Calculated properties

With r2SCAN, we obtain for InPd2Sr (No. 166) a shear modulus of 25.2 GPa, a Young's modulus of 65.4 GPa, a Poisson ratio of 0.30, a density of 7.19 g/cm³, a hydrostatic bulk modulus of 48.9 GPa and a universal anisotropy index of 1.0.
With r2SCAN, we obtain for Sn2Co2Sc2C (No. 12) a shear modulus of 41.9 GPa, a Young's modulus of 110 GPa, a Poisson ratio of 0.31, a density of 6.51 g/cm³, a hydrostatic bulk modulus of 97.9 GPa and a universal anisotropy index of 0.72.
With r2SCAN, we obtain for MnP-type IrSi a shear modulus of 95.1 GPa, a Young's modulus of 250 GPa, a Poisson ratio of 0.32, a density of 13 g/cm³, a hydrostatic bulk modulus of 212 GPa and a universal anisotropy index of 1.7. As measured, IrSi (Pnma) has a density of 13.1 g/cm³.
Calculations on RaPb2P2 (R-3m) with r2SCAN+rVV10 yield a shear modulus of 23.4 GPa, a Young's modulus of 58.1 GPa, a Poisson ratio of 0.24, a density of 7.55 g/cm³, a hydrostatic bulk modulus of 35.9 GPa and a universal anisotropy index of 1.7.